Calculated properties

When perovskite SrHfO3 with 1 Hf vacancy and 2 O vacancies in 8 formula units (lowest arrangement found, stress-free, space group P1, pseudocubic axes a ≤ b ≤ c, single domain at 0 K and fixed strain) is calculated with DFT-LDA (remark: the same calculation in r2SCAN+rVV10 missed its lab check), the mean static permittivity is 22.6, the static permittivity along a is 21.6, the static permittivity along b is 25.0 and the static permittivity along c is 21.1.
When a Zn atom (bonded to 5 O; 2.22 Å from the defect) at an O vacancy holding one H (charge +1; as H on metal; the missing O was bonded to 3 Ga and 1 Zn; nearest metals Ga at 2.1 Å, Zn at 2.2 Å, Ga at 2.4 Å, Ga at 2.5 Å and Ga at 3.1 Å) in InGaZnO4 in a low-density amorphous state at 5.53 g/cm³ is calculated with r2SCAN meta-GGA (remark: such values missed their lab check; a learned potential made the glass; the structure isn't a minimum in HSE06), the quadrupole coupling C_Q of ⁶⁷Zn is 24.3 MHz and the field-gradient asymmetry η is 0.81.
We ran CCSD(T)//ωB97X-D3(BJ) on the gas-phase dissociative electron attachment e⁻ + NI2 → NI + I⁻ (remark: not checked against measurements) and found that its thermochemical threshold energy at 0 K is -1.69 eV.
When an isolated B⁰–Ba⁰ atom pair (lowest electronic state found, positive when Ba carries the partial positive charge) is calculated with scalar-relativistic r²SCAN, the dipole moment (1.6 Å apart) is 6.79 D, the dipole moment (1.8 Å apart) is 6.87 D, the dipole moment (2 Å apart) is 5.53 D and the dipole moment (2.2 Å apart) is 5.53 D.